Calculated properties

Calculations on a 6-atom Ir cluster on α-cristobalite SiO2(101) at 4.9 Cl nm⁻² (most favorable stacked or standing-up configuration) with r2SCAN+rVV10 yield a minimum intra-cluster Ir-Ir bond length of 2.34 Å, a shortest distance to a surface Cl atom of 2.41 Å, a Σq_Bader over the cluster atoms of -0.07 e, a sum of the Hirshfeld spin moments of the cluster atoms of 5.6 μB and an adhesion energy relative to the free cluster frozen in its supported geometry (positive = bound) of 1.33 eV.